When the etch step PF3(g) → F (on 1 Si) + PF2 (on 1 Si), with the surface's Si-Si and Si-Si parted, and Si-Si formed (PF3 breaking its P-F bond) on 2×2 Si(111) (adatoms plus rest atoms), clean (1.54 nm² cell) is calculated with r²SCAN+rVV10, the zero-point correction to the activation barrier (from the adsorbed state) is -0.02 eV, the zero-point correction to the transition-state energy (relative to the separated reactants) is -0.01 eV, the zero-point correction to the adsorption energy before reaction is 0.01 eV and the zero-point correction to the reaction energy (from the separated reactants to the product) is 0.02 eV.

We ran r²SCAN+rVV10 on the ligand transfer F* + BF2Cl → Cl* + BF3, which hands Cl to a top Hf atom (originally bonded to 6 F) on HfF4 surface with (100) orientation (1.52 nm² cell) and found that its zero-point correction to the activation barrier (from the adsorbed state) is 0.00 eV, its zero-point correction to the transition-state energy (relative to the separated reactants) is 0.04 eV, its zero-point correction to the adsorption energy before reaction is 0.04 eV and its zero-point correction to the reaction energy (from the separated reactants to the separated products) is 0.02 eV.

When the reaction Ga-O-H* + Zr(NMe2)4 → Ga-O-Zr(NMe2)3* + HNMe2 (next cycle's ligand exchange; following O-H* + GaMe3 → O-GaMe2* + CH4 and then O-GaMe2* + H2O → O-GaMe(OH)* + CH4 and then O-GaMe(OH)* + H2O → O-Ga(OH)2* + CH4; the grafted Ga is bonded to one O and one OH of the surface) on α-cristobalite SiO2(101) surface with 4.9 single silanol groups/nm² (1.63 nm² cell) is calculated with r²SCAN+rVV10 (remark: other bonds change too; the starting surface has a lower form), the zero-point correction to the activation barrier (from the adsorbed state) is -0.10 eV, the zero-point correction to the transition-state energy (relative to the separated reactants) is -0.05 eV and the zero-point correction to the reaction energy (from the separated reactants to the separated products) is 0.04 eV.

We ran r²SCAN+rVV10 on the ligand transfer F* + SiBr4 → Br* + SiFBr3, which hands Br to a top Zr atom (originally bonded to 6 F) on β-ZrF4 (100) surface (1.54 nm² cell) and found that its zero-point correction to the activation barrier (from the adsorbed state) is 0.00 eV, its zero-point correction to the transition-state energy (relative to the separated reactants) is 0.02 eV and its zero-point correction to the adsorption energy before reaction is 0.02 eV.